Simulation summary

A Ni-for-Hf substitution (Ni_Hf) in hafnon (HfSiO4) (charge -1, spin 3/2, about Cs symmetry, nucleus: Ni with 6 O at 1.99 to 2.13 Å, part of the defect and with the most spin) was studied in PBEsol on HSE06 geometries (remark: transition-metal guests' couplings missed their lab check; much of the isotropic part may be the PAW potential's error; the orbital term is left out, and may be large), where its isotropic ⁶¹Ni hyperfine coupling a equals 52.0 MHz.

Within r2SCAN on HSE06 geometries, Ni on Y's site in cubic Y2O3 (space group Ia-3) (charge -2, spin 1/2, on the Y site with 6 O at a mean 2.28 Å, about C1 symmetry, nucleus: Ni with 3 O at 2.01 to 2.06 Å, part of the defect and with the most spin) (remark: transition-metal guests' couplings missed their lab check; much of the isotropic part may be the PAW potential's error; the orbital term is left out, and may be large) is found to have an isotropic ⁶¹Ni hyperfine coupling a of 151 MHz.

Within r2SCAN on HSE06 geometries, substitutional Ni (Ni_C) in diamond (C) (charge +1, spin 1/2, about C2v symmetry, nucleus: Ni with 4 C at 1.75 to 1.78 Å, part of the defect and with the most spin) (remark: transition-metal guests' couplings missed their lab check; much of the isotropic part may be the PAW potential's error; the orbital term is left out, and may be large) is found to have an isotropic ⁶¹Ni hyperfine coupling a of 12.8 MHz.

Within DD-PBE0 on HSE06 geometries, a Ni-for-Si substitution (Ni_Si) in 3C-SiC (3C polytype, charge 0, spin 1, about Cs symmetry, nucleus: Ni with 4 C at 1.95 to 1.96 Å, part of the defect and with the most spin) (remark: transition-metal guests' couplings missed their lab check; much of the isotropic part may be the PAW potential's error; the orbital term is left out, and may be large) is found to have an isotropic ⁶¹Ni hyperfine coupling a of 30.9 MHz.